{"compound": "Rb2LiSb", "space_group": "Cmcm", "method": "HSE", "calculated Eg^dir [eV]": 1.56}
{"compound": "Li2ZrN2", "space_group": "P-3m1", "method": "HSE", "calculated Eg^dir [eV]": 3.54, "calculated band-gap energy (incl. SOC) [eV]": 2.75}
{"compound": "thallium silver thorium selenide (Tl₂Ag₂ThSe₄)", "space_group": "No. 12", "method": "HSE", "calculated Eg^dir [eV]": 1.63}
{"compound": "PbTiB₂O₆", "space_group": "No. 148", "method": "HSE", "calculated Eg^dir [eV]": 4.02}